Task: estimate the HSE06 hybrid DFT result for Ti$_{4}$GaGe (P$\bar{6}$m2, hexagonal) (keeping the Ti$_{4}$GaSn lattice).
Answer: lowest optical phonon at the zone centre (negative if imaginary) 129.0 cm⁻¹

Task: estimate the HSE06 hybrid DFT result for Ti$_{2}$Ag (I4/mmm, tetragonal) (under uniaxial strain of -1% in the [100] direction).
Answer: lowest optical phonon at the zone centre (negative if imaginary) 127.3 cm⁻¹